DFT results

At the DFT-PBEsol level, LaBa₂SbO₆ (space group R-3, no. 148) shows a computed bandgap energy of 4.12 eV.
According to DFT (LDA), the tantalum niobium carbide TaNb₅C₆ (space group P-6, no. 174) (remark: doubtful: it includes the strain energy of another functional's geometry) has a ΔHf of -0.12 eV per atom.
At the DFT-r2SCAN level, Be₂SSe (space group I-42d, no. 122) (remark: doubtful) shows an average electron effective mass of 0.35 m_0.
At the DFT-PBEsol level, the barium cadmium oxide BaCdO₂ (space group P3₁21, no. 152) (lattice fixed to that of BaZnO₂) shows a lowest optical phonon frequency at Γ (imaginary shown as negative) of -38.48 cm^-1, an orientationally averaged electronic relative permittivity εr,∞ of 4.946, a direction-averaged n(0) of 2.224 and an optical birefringence (extraordinary minus ordinary) of 0.008.